At the rev-vdW-DF2 level, the step Ni(CH$_3$N(CH$_3$)CH$_2$CHN(CH$_3$)CH$_3$)* → Ni* + CH$_3$N(CH$_3$)CH$_2$CHN(CH$_3$)CH$_3$* on the Al/Ni-terminated NiAl(110) surface (remark: this method puts whole depositions too far uphill) shows a reaction energy (each species adsorbed separately) of 0.43 eV.